Calculated properties

Crystal; Case; Functional; Remark; Quadrupole coupling C_Q of ¹⁷O [MHz]; Field-gradient asymmetry η
amorphous InGaZnO4 of low density (5.53 g/cm³); "O atom (neighbours Ga at 1.83 Å (which has 4 O), In at 2.07 Å (5 O), In at 2.27 Å (5 O); 2.6 Å from the defect) at interstitial H (charge -1; as H on metal; nearest metals In at 1.9 Å, In at 2.0 Å, In at 3.6 Å, In at 3.7 Å and In at 3.7 Å)"; LAK on r2SCAN geometries; "such values missed their lab check; a learned potential made the glass; usually not the lowest form at this charge"; 3.34; 0.73